{"formula": "SrCaGe", "sg": "Pnma", "xc": "r2SCAN", "bulk modulus [GPa]": 36}
{"formula": "La6AuAs5", "sg": "C2/m", "xc": "r2SCAN+rVV10", "bulk modulus [GPa]": 70}
{"formula": "ordered MgGa0.5Al0.5", "sg": "P4/mmm, #123", "xc": "r2SCAN", "bulk modulus [GPa]": 57}
{"formula": "LaPdGa", "sg": "P-62m, #189", "xc": "r2SCAN", "bulk modulus [GPa]": 84}